S substituting for Ni at the Σ5 (310)[001] symmetric tilt grain boundary in fluorite NiSi2, A = 0.92 nm² per solute / r²SCAN (remark: not checked against measurements; the solute relaxes over 1 Å off that site) / E_seg,min (from a substitutional site in bulk NiSi2, negative if bound) -2.62 eV